compound & system & functional & remark & ΔE_ads relative to the clean surface (positive = weaker adsorption) [eV] \\
\hline
CH3O adsorbed on Ir(211) precovered with 1.6 (EtCp) per nm² & 1.82 nm² cell & rev-vdW-DF2 & this method missed its lab check on clean surfaces; the clean surface's cell may differ in width & 0.09 \\
HCHO on (CH₃)₃CN/Mo(110) at a precoverage of 2.9 (CH₃)₃CN/nm² & 1.75 nm² surface supercell & r²SCAN+rVV10//rev-vdW-DF2 & the same calculation in rev-vdW-DF2 missed its lab check on clean surfaces; the clean surface's cell may differ in width & 0.28 \\
RuCl4 adsorbed on Ru(0001) precovered with 11.8 H per nm² & 1.02 nm² cell & rev-vdW-DF2 & this method missed its lab check on clean surfaces; it may split as it lands & 2.16 \\
adsorbed Rh(C₂H₄)₂(acac) on rhodium (211) carrying 7.9 O adatoms/nm² & 1.78 nm² cell, acac: acetylacetonate & r²SCAN+rVV10//rev-vdW-DF2 & the same calculation in rev-vdW-DF2 missed its lab check on clean surfaces; the surface itself rearranges; the slab's lower magnetic state isn't used; it binds differently on the clean surface & 1.34 \\
CH3 adsorbed on Al-terminated θ-CuAl2(001) precovered with 3.8 (Cp) per nm² & 1.83 nm² surface supercell & RPBE//rev-vdW-DF2 & the same calculation in rev-vdW-DF2 missed its lab check on clean surfaces; the surface itself rearranges; the search may have missed a lower arrangement of the layer; the clean surface's cell may differ in width & 0.73 \\